DFT results

When LiCoSiO4 (Imma) is calculated with TASK, the theoretical difference between the minimum direct gap and the fundamental gap with the TASK functional is 0.12 eV.
When Cs5AuSn4 (P-1) is calculated with TASK, the theoretical difference between the minimum direct gap and the fundamental gap with the TASK functional is 0.02 eV.
When AgCO2 (P21/c) is calculated with TASK, the theoretical difference between the minimum direct gap and the fundamental gap with the TASK functional is 0.06 eV.
We ran TASK on RbGe₃AsS₅ (Cc, no. 9) and found that its theoretical difference between the minimum direct gap and the fundamental gap with the TASK functional is 0.09 eV.
We ran TASK on orthorhombic AgInS₂ and found that its theoretical difference between the minimum direct gap and the fundamental gap with the TASK functional is 0.00 eV.
When CaYAlO₄ (I4mm, no. 107) is calculated with TASK, the theoretical difference between the minimum direct gap and the fundamental gap with the TASK functional is 0.59 eV.
We ran TASK on Li₂SrGeS₄ (I-42m, no. 121) and found that its theoretical difference between the minimum direct gap and the fundamental gap with the TASK functional is 0.00 eV.
When Ca₂YAlO₅ (Ima2, no. 46) is calculated with TASK, the theoretical difference between the minimum direct gap and the fundamental gap with the TASK functional is 0.00 eV.
We ran TASK on Ga₂HfF₆ (R-3, no. 148) and found that its theoretical difference between the minimum direct gap and the fundamental gap with the TASK functional is 1.38 eV.
When LiNbN₂ (R-3m, no. 166) is calculated with TASK, the theoretical difference between the minimum direct gap and the fundamental gap with the TASK functional is 0.40 eV.